Simulation summary

| compound | symmetry | case | functional | result |
|---|---|---|---|---|
| cubic Pd7Fe16Ho6 | Fm-3m | - | PBE | cell parameter a 12.35 Å |
| TiSi3O8 | Cmmm | -2.4% biaxial strain in the (100) plane | PBEsol | cell parameter a 6.092 Å; lattice constant b 5.975 Å; lattice parameter c 5.387 Å; mass density 4.406 g/cc; mean nearest-neighbour distance 1.771 Å; d_min(Ti–first shell) 1.891 Å |
| monoclinic Ga8P3As2Sb3 | Pm | under biaxial strain of -1.2% in the (100) plane | PBE | cell parameter a 7.164 Å; lattice constant b 8.153 Å; lattice parameter c 7.062 Å; mass density 4.966 g/cc; mean nearest-neighbour distance 2.452 Å; d_min(Sb–first shell) 2.587 Å |
| orthorhombic Al7CoTi4 | Imm2 | under biaxial strain of -3% in the (001) plane | PBE | cell parameter a 3.769 Å; lattice constant b 3.797 Å; lattice parameter c 24.73 Å; mass density 4.124 g/cc; mean nearest-neighbour distance 2.678 Å; d_min(Ti–first shell) 2.675 Å |